ordered NpAs0.5P0.5 in P4/mmm by LDA (VWN) (remark: doubtful: it includes the strain energy of another functional's geometry) -> mixing enthalpy with respect to Pm-3m NpAs and Pm-3m NpP 16.32 meV atom⁻¹